Q: What does r²SCAN+rVV10 give for a substrate-free HfO₂ film with a thickness of 6 cation layers, cut parallel to the (001) plane of the polar Pca21 crystal (polar c axis, 1×2 supercell, 2 OH⁻ adsorbed on the positive surface and as many H⁺ on the negative, 2 Sc substituting for Hf and 1 O vacancy, all per 52 Å² cell, dopants in the central layers) (remark: not checked against measurements)?
A: The mean CN_eff(Sc) is 5.8, the average Sc–ligand distance in the first coordination shell is 2.131 Å, the average net Bader charge per Sc atom is 2.11 e, the Sc–Sc nearest-neighbour separation is 3.32 Å, the shortest Sc–vacancy distance d(Sc–V_O) is 2.03 Å and the avg. bond-vector change (far from dopants) is 0.14 Å.